Simulation summary

Task: estimate the PBE result for Cd2STe [P-4m2, #115] ((110) biaxial strain, ε = +1.5%).
Answer: unit-cell parameter a 4.435 Å, c lattice constant 6.346 Å, ρ_calc 5.119 g cm⁻³, average nearest-neighbor distance ⟨dNN⟩ 2.678 Å, shortest center-to-vertex distance in the S coordination polyhedron 2.626 Å and largest S–ligand distance in the first coordination shell 2.626 Å

Task: estimate the PBE result for Ru2SrBaO6 [P4/mmm, #123].
Answer: unit-cell parameter a 4.010 Å, c lattice constant 8.012 Å, ρ_calc 6.741 g cm⁻³, average nearest-neighbor distance ⟨dNN⟩ 2.160 Å, shortest center-to-vertex distance in the O coordination polyhedron 1.978 Å and largest O–ligand distance in the first coordination shell 2.028 Å